1. clean (110) surface of tungsten, reaction [C4H9S]* + SiH3(NSi2H6) → NSi2H6* + [C4H9S]SiH3 at a full inhibitor layer of butanethiol (bound by BuSH → C4H9S* + ½ H2; 6.1 per nm²), less one molecule per cell,, 1.48 nm² cell, gas at 10 Pa: transition-state theory on r2SCAN+rVV10 (remark: not checked against measurements; from a constrained structure, not a true saddle; the reference layer relaxed to a lower form; the top may be a constrained point on the way into the layer; with estimated vibrations) log10(ν / s⁻¹) of the reaction out of the adsorbed state at 250 °C 12.1, decadic logarithm of the rate coefficient in s⁻¹ for reaction out of the adsorbed state at 250 °C -1.1
2. bare Cu(111), reaction Ru(tmm)(CO)3 → Ru(tmm)(CO)2* + CO* (Ru(tmm)(CO)3 = tricarbonyl(trimethylenemethane)ruthenium) at a full inhibitor layer of butyltrihydroxysilane (bound by Si(nBu)(OH)3 → SiC4H11O3* + ½ H2; 5.4 per nm²), less one molecule per cell,, 1.48 nm² cell, gas at 10 Pa: transition-state theory on r2SCAN+rVV10 (remark: not checked against measurements; a lower path may exist; a surface atom is drawn up, over an unknown barrier; from a constrained structure, not a true saddle; the inhibitors move aside, over an unknown barrier; the reference layer relaxed to a lower form; with estimated vibrations) log10(ν / s⁻¹) of the reaction out of the adsorbed state at 250 °C 12.6, decadic logarithm of the rate coefficient in s⁻¹ for reaction out of the adsorbed state at 250 °C -27.9
3. amorphous HfO2 surface with an OH density of 6.7 nm⁻², reaction Ge2H6 → GeH3* + GeH3*, 1.19 nm² cell, gas at 10 Pa: transition-state theory on r2SCAN+rVV10 (remark: this method missed its lab check on sticking probabilities; a lower path may exist; one patch of a glass that a learned potential made; with estimated vibrations) log10(ν / s⁻¹) of the reaction out of the adsorbed state at 250 °C 11.6, decadic logarithm of the rate coefficient in s⁻¹ for reaction out of the adsorbed state at 250 °C 1.0
4. clean TiN(100), reaction SiH3(NSi2H6) → SiH2(NSi2H6)* + H*, 1.16 nm² cell, gas at 10 Pa: transition-state theory on r2SCAN+rVV10 (remark: this method missed its lab check on sticking probabilities) log10(ν / s⁻¹) of the reaction out of the adsorbed state at 250 °C 13.1, decadic logarithm of the rate coefficient in s⁻¹ for reaction out of the adsorbed state at 250 °C 4.1
5. clean (0001) surface of ruthenium, reaction Ru(acac)2(CO)2 → Ru(acac)2(CO)* + CO* (Ru(acac)2(CO)2 = bis(acetylacetonato)dicarbonylruthenium) at a full inhibitor layer of acetic acid (bound by AcOH → C2H3O2* + ½ H2; 7.6 per nm²), 1.57 nm² cell, gas at 10 Pa: transition-state theory on r2SCAN+rVV10 (remark: not checked against measurements; from a constrained structure, not a true saddle; its electronic state is in doubt; the inhibitors move aside, over an unknown barrier; with estimated vibrations) log10(ν / s⁻¹) of the reaction out of the adsorbed state at 250 °C 11.4, decadic logarithm of the rate coefficient in s⁻¹ for reaction out of the adsorbed state at 250 °C -46.3
6. clean (110) surface of molybdenum, reaction MoO2Cl2 → MoO2Cl* + Cl* at a full inhibitor layer of butyltrihydroxysilane (bound by Si(nBu)(OH)3 → SiC4H11O3* + ½ H2; 5.2 per nm²), 1.54 nm² cell, gas at 10 Pa: transition-state theory on r2SCAN+rVV10 (remark: not checked against measurements; from a constrained structure, not a true saddle; the adsorbed precursor is ionized, so this holds only at about one per cell; the inhibitors move aside, over an unknown barrier; the reference layer relaxed to a lower form; the top may be a constrained point on the way into the layer; with estimated vibrations) log10(ν / s⁻¹) of the reaction out of the adsorbed state at 400 °C 11.5, decadic logarithm of the rate coefficient in s⁻¹ for reaction out of the adsorbed state at 400 °C -5.7
7. amorphous Al2O3 with 7.2 OH per nm², reaction O-H* + MoCl5 → O-MoCl4* + HCl at a full inhibitor layer of 1,2-ethanedithiol (bound by ethanedithiol + OH* → C2H5S2* + H2O; 2.7 per nm²), 1.11 nm² cell, gas at 10 Pa: transition-state theory on r2SCAN+rVV10 (remark: not checked against measurements; an unconfirmed saddle; one patch of a glass that a learned potential made; the slab has a lower form; with estimated vibrations) log10(ν / s⁻¹) of the reaction out of the adsorbed state at 400 °C 12.0, decadic logarithm of the rate coefficient in s⁻¹ for reaction out of the adsorbed state at 400 °C -1.8
8. wurtzite CoO(0001) with 5.7 bridging OH per nm² (a model of native cobalt oxide), reaction Mo(C6H6)2 → C12H11Mo* + H* (by C-H scission), 1.40 nm² cell, gas at 10 Pa: transition-state theory on r2SCAN+rVV10 (remark: this method missed its lab check on sticking probabilities; a lower path may exist; with estimated vibrations) log10(ν / s⁻¹) of the reaction out of the adsorbed state at 250 °C 12.9, decadic logarithm of the rate coefficient in s⁻¹ for reaction out of the adsorbed state at 250 °C -4.3
9. α-cristobalite SiO2(101) with 4.9 Si-H per nm², reaction Si-H* + Hf(NEtMe)4 → Si-Hf(NEtMe)3* + HNEtMe (Hf(NEtMe)4 = tetrakis(ethylmethylamido)hafnium), 1.63 nm² cell, gas at 10 Pa: transition-state theory on r2SCAN+rVV10 (remark: this method missed its lab check on sticking probabilities; with estimated vibrations) log10(ν / s⁻¹) of the reaction out of the adsorbed state at 250 °C 8.7, decadic logarithm of the rate coefficient in s⁻¹ for reaction out of the adsorbed state at 250 °C -3.8
10. a-MoO3 surface (4.1 OH nm⁻²) representing the native oxide of molybdenum, reaction O-[C4H12NSi]* + HfCl4 → O-HfCl3* + [C4H12NSi]Cl at a full inhibitor layer of bis(dimethylamino)dimethylsilane (bound by SiMe2(NMe2)2 + H* → SiC4H12N* + C2H7N; 2.0 per nm²), 1.46 nm² cell, gas at 10 Pa: transition-state theory on r2SCAN+rVV10 (remark: not checked against measurements; an unconfirmed saddle; one patch of a glass that a learned potential made; with estimated vibrations) log10(ν / s⁻¹) of the reaction out of the adsorbed state at 250 °C 13.1, decadic logarithm of the rate coefficient in s⁻¹ for reaction out of the adsorbed state at 250 °C 1.4
11. Ru(0001) surface covered by disordered RuO2 with 3.8 OH/nm² (Ru native-oxide model), reaction Mo(NtBu)2(NMe2)2 → Mo(NtBu)2(NMe2)* + NMe2* (Mo(NtBu)2(NMe2)2 = bis(tert-butylimido)bis(dimethylamido)molybdenum), 1.57 nm² cell, gas at 10 Pa: transition-state theory on r2SCAN+rVV10 (remark: this method missed its lab check on sticking probabilities; includes a change of the surface's moments; one patch of a glass that a learned potential made; with estimated vibrations) log10(ν / s⁻¹) of the reaction out of the adsorbed state at 250 °C 12.8, decadic logarithm of the rate coefficient in s⁻¹ for reaction out of the adsorbed state at 250 °C -4.5
12. bare TaN(100), cubic phase, distorted, reaction Mo(cht)(CO)3 → Mo(cht)(CO)2* + CO* (Mo(cht)(CO)3 = tricarbonyl(cycloheptatriene)molybdenum), 1.54 nm² cell, gas at 10 Pa: transition-state theory on r2SCAN+rVV10 (remark: this method missed its lab check on sticking probabilities; a structure isn't fully relaxed; its electronic state is in doubt; the adsorbed molecule has a nearly broken bond; the ideal slab's distortion is peculiar to this cell; with estimated vibrations) log10(ν / s⁻¹) of the reaction out of the adsorbed state at 250 °C 13.4, decadic logarithm of the rate coefficient in s⁻¹ for reaction out of the adsorbed state at 250 °C -2.3